compound, symmetry, system, functional, result
NbNi3, Pmmn, "(100) surface, 6.3 Å film", DFT-LDA, work function 4.63 eV
trigonal ordered In0.5Al0.5Sb, No. 156, "(11-20) face, slab thickness = 4.5 Å", rSCAN, ionization energy 5.45 eV
monoclinic ordered AlTa0.5Nb0.5O4, No. 8, -, GGA-PBEsol, electron effective mass m* 1.43 m0
Hf2S, P63/mmc, "(10-10) surface, 8.8 Å film", GGA-PBE, surface energy γ 2.03 J/m^2
TaSi, P63/mmc, "(0001) surface, 19.7 Å film", PET-OMat-S (machine-learned potential), surface energy γ 1.36 J/m^2
monoclinic HgCd5S6, No. 6, -, GGA-PBEsol, ΔHf -0.54 eV per atom
MoIr3, Pm-3m, "(111) surface, 4.4 Å film", GGA-PBE, work function 5.31 eV
δ′-NbN, No. 194, "neutral point defect N_i, in the nitrogen-rich limit, using a cell of 36 atoms", MACE-MPA-0 (machine-learned potential), energy of formation 3.27 eV